[DFT-r2SCAN] NaSrIrH6 (F-43m): static dielectric constant ε_0 = 7.9
[DFT-PBEsol] CaZrO₃ (R3c, No. 161) (remark: without LO-TO splitting): highest-frequency Γ mode without LO–TO splitting = 761 cm⁻¹
[DFT-r2SCAN] In2Ga3AsBi4 (R3m), on the lattice of In2Al3AsBi4: mean nearest-neighbour distance = 2.729 angstrom, mean distance between the gallium site and the 4 closest atoms = 2.733 angstrom
[DFT-r2SCAN] CdZn₅Te₆ (P3m1, No. 156): softest optical mode frequency at q = 0 (negative if unstable) = 23.58 cm⁻¹, direction-averaged optical dielectric constant = 7.771, isotropically averaged refractive index n(λ → ∞) = 2.788